Task: estimate the PET-OMAD-S (machine-learned potential) result for a substitutional copper atom (CuRh) in Rh in Fm-3m (on 1 of 27 sublattice sites).
Answer: substitutional energy 0.3 eV

In the lab, bulk MgSe (zinc blende, F-43m) shows a band gap of 4.05 eV (300 K).
Task: estimate the PBE+D3(BJ)+SOC result for the zinc-blende MgSe (110) surface (10.5 Å thin film).
Answer: calculated energy gap 2.7 eV

Task: estimate the WC result for the (100) surface of TiNbO4 in I-4m2 (5.9 Å film).
Answer: magnetic moment 0.0 μB/atom

Q: What does PBE give for the Ga5As4Sb (010) surface in Cm (8.3 Å thin film)?
A: The ionization energy is 4.9 eV.

Task: estimate the r2SCAN result for a sheet of GeSb2Se2Te2 in R3m (1 layer) (remark: doubtful).
Answer: ionization energy 6.0 eV

Task: estimate the BLYP result for a neutral chromium vacancy (VCr) in CaCrF4 in I4/mcm (supercell of 24 atoms).
Answer: total spin moment ms of the cell 10 μB and largest atomic spin magnetic moment 2.962 μB

In experiments on bulk Al2O3 (θ, C2/m), the band gap is 7.4 eV.
Q: What does HSE06 give for the (100) surface of θ-Al2O3 in C2/m (17.4 Å film)?
A: The calculated energy gap is 5.9 eV.

Task: estimate the PBEsol result for a two-dimensional crystal of NiCrO4.
Answer: magnetic moment 0.3 μB/atom

Q: What does MACE-MPA-0 (machine-learned potential) give for a neutral selenium vacancy (VSe) (site 4 of 4) in WMo2TiSe8 in P-6m2 (36-atom supercell, referenced to the pure elements) (remark: doubtful: it includes the strain energy of another functional's geometry)?
A: The E_f is 2.6 eV.

Task: estimate the LDA result for the NiSnSb2 (11-20) surface in R3m (6.3 Å thin film).
Answer: average nearest-neighbour interatomic distance 2.562 angstrom, z_max − z_min of the slab's atomic positions 4.678 angstrom and smallest interatomic separation 2.382 angstrom

Q: What does r2SCAN give for the Ga2AlPAs2 (11-20) surface in P3m1 (6.0 Å thin film) (remark: doubtful: it includes the strain energy of another functional's geometry)?
A: The E_surf is 0.9 J/m^2.

Task: estimate the r2SCAN result for Cd2Hg3ZnTe6 in Cm.
Answer: calculated energy gap 0.5 eV